Computed values

Q: What does hybrid DFT (HSE06) give for CaMgPd2O6 in Amm2 (remark: without LO-TO splitting)?
A: The highest phonon wavenumber at q = 0 (without LO–TO splitting) is 717 cm-1.

Task: estimate the DFT (r2SCAN) result for In2AlPAs2 in P3m1, No. 156 (remark: without LO-TO splitting).
Answer: highest phonon wavenumber at q = 0 (without LO–TO splitting) 364 cm-1

Task: estimate the MACE-MPA-0 (machine-learned potential) result for Sc2PO in R-3m (remark: without LO-TO splitting).
Answer: highest phonon wavenumber at q = 0 (without LO–TO splitting) 325 cm-1

Q: What does DFT (r2SCAN) give for GaAl5As6 in C222, No. 21 (remark: without LO-TO splitting)?
A: The highest phonon wavenumber at q = 0 (without LO–TO splitting) is 394 cm-1.

Task: estimate the hybrid DFT (HSE06) result for CsNa2ScP2O8 in P-3m1, No. 164 (remark: without LO-TO splitting).
Answer: highest phonon wavenumber at q = 0 (without LO–TO splitting) 1188 cm-1

Q: What does DFT (PBEsol) give for Rb2AuCuS2 in C2/m, No. 12 (remark: without LO-TO splitting)?
A: The highest phonon wavenumber at q = 0 (without LO–TO splitting) is 404 cm-1.

Q: What does r2SCAN+D3(BJ) give for AlPS4 in P222, No. 16 (remark: without LO-TO splitting)?
A: The highest phonon wavenumber at q = 0 (without LO–TO splitting) is 601 cm-1.

Q: What does DFT (r2SCAN) give for Ge7Si in Cm, No. 8 (+6.75% shear strain between [100] and [010]) (remark: without LO-TO splitting)?
A: The highest phonon wavenumber at q = 0 (without LO–TO splitting) is 394 cm-1.

Q: What does DFT (PBEsol) give for FrRb2Ag3As2 in R-3m, No. 166 (on the lattice of FrRb2Ag3Sb2) (remark: without LO-TO splitting)?
A: The highest phonon wavenumber at q = 0 (without LO–TO splitting) is 219 cm-1.

Task: estimate the DFT (PBEsol) result for Ba2AuP in Fm-3m, No. 225 (remark: without LO-TO splitting).
Answer: highest phonon wavenumber at q = 0 (without LO–TO splitting) 146 cm-1

Q: What does MACE-MPA-0 (machine-learned potential) give for Mn2FeIn in P4/mmm, No. 123 (remark: doubtful: it relaxed to a cell whose proportions differ from the given one's by over 8%; without LO-TO splitting)?
A: The highest phonon wavenumber at q = 0 (without LO–TO splitting) is 212 cm-1.

Task: estimate the hybrid DFT (HSE06) result for MgScPtAu in F-43m (remark: without LO-TO splitting).
Answer: highest phonon wavenumber at q = 0 (without LO–TO splitting) 268 cm-1